LAK on r2SCAN geometries gives an O atom (bonded to 1 In, 1 Ga and 1 Zn; 2.79 Å from the defect) at interstitial H (charge -1; as H on metal; nearest metals In at 1.9 Å, Zn at 1.9 Å, Zn at 2.5 Å, In at 3.2 Å and In at 3.3 Å) in amorphous InGaZnO4 cooled from the melt at 3 K/ps (remark: such values missed their lab check; a learned potential made the glass; usually not the lowest form at this charge; includes a lasting rearrangement of the glass) a nuclear quadrupole coupling constant C_Q of ¹⁷O of -4.36 MHz.